crystal & space group & system & observed & theory & remark & result \\
\hline
Sc2AuTl & P4/mmm & - & - & r2SCAN+SOC & - & E_f -0.7 eV atom⁻¹ \\
HfZrTi2Te8 & P2/m & 1 + 1 superlattice & - & vdW-DF-C09 & doubtful: it includes the strain energy of another functional's geometry & E_f -0.8 eV atom⁻¹ \\
Cs3RbSn4Bi2Sb2 & Cm & 1 + 1 superlattice & - & r2SCAN-L & doubtful: the gap is so narrow that the bands may be inverted & conduction-band effective mass 0.32 m_e \\
Hg3ZnSeSTe2 & P3m1 & 3 + 3 superlattice & - & r2SCAN meta-GGA & - & density ρ 7.163 g/cm3; average nearest-neighbor distance 2.599 angstrom; length of lattice vector a 4.383 angstrom; lattice constant c 43.20 angstrom; S–neighbour distance averaged over the 4 closest atoms 2.605 angstrom; Se–neighbour distance averaged over the 4 closest atoms 2.655 angstrom \\
NaLiTiCrSe4 & P2 & 2 + 2 superlattice & - & DFT (PBEsol) & doubtful: it includes the strain energy of another functional's geometry & E_f -1.0 eV atom⁻¹ \\
ZrSnSi2O8 & I-4 & 1 + 1 superlattice & - & DFT (PBEsol) & - & threshold energy for strong absorption (10 per micrometer) 3.811 eV; reflectivity at 589 nm 14.34 %; index of refraction n for 589 nm light 2.219; extinction coefficient at 589 nm 0.000; index of refraction n for 193 nm light 2.497; extinction coefficient at 193 nm 0.560 \\
Ru2BC & P-6m2 & 3 + 3 superlattice & - & MS-PBEl & - & density of states within about 0.4 eV of the Fermi energy 0.356 states/eV per atom \\
Ni2B & P63/mmc & - & Ni2B (I4/mcm): band gap 0 eV (metallic, no gap) & HSE06 hybrid DFT & - & computed energy gap 0.0 eV \\